- m-HfO₂(1̄11) bearing 2.3 nm⁻² terminal and 2.3 nm⁻² bridging OH, then with F substituted for OH at 4.6 nm⁻², recoil ejection of HfF from the surface, kick away from the surface along its normal, on HfF as a whole incl. bridging ligands, 5 Hf-O, 1 Hf-F and 1 F-Hf anchoring bonds, Hf 1.19 Å below the topmost atom, 1.31 nm² cell, 0 K: r2SCAN average Bader charge on the bonded F neighbours prior to recoil -0.77 e, average Bader charge on the bonded Hf neighbours prior to recoil 2.66 e, average Bader charge on the bonded O neighbours prior to recoil -1.30 e